{"formula": "CCH2CHC* → CCHCHC* + H* on Rh(211)", "xc": "rev-vdW-DF2", "remark": "not checked against measurements", "ΔE_rxn (species adsorbed separately) [eV]": -0.33}
{"formula": "layered hexagonal (held flat) GaN with Zr on 6.25% of the cation sites and compensating vacancies on 2.08% of the cation sites", "case": "stress-free, one quasi-random Ga44Zr3N48 cell", "xc": "r2SCAN", "remark": "not checked against measurements", "ΔE relative to wurtzite [meV per formula unit]": 386.4}